We ran r²SCAN on Mg6ZnSn in Amm2 and found that its n(Zn 3d) per atom summed over filled states is 10, its occupied Zn 3d band centre relative to EF is -7.42 eV, its n(Sn 5s) per atom summed over filled states is 1.8, its occupied Sn 5s band centre relative to EF is -7.59 eV, its n(Sn 5p) per atom summed over filled states is 4.1 and its occupied Sn 5p band centre relative to EF is -3.06 eV.
We ran r2SCAN+SOC on SrYCoO4 in Cmcm and found that its r2SCAN band gap with spin-orbit coupling is 0.38 eV.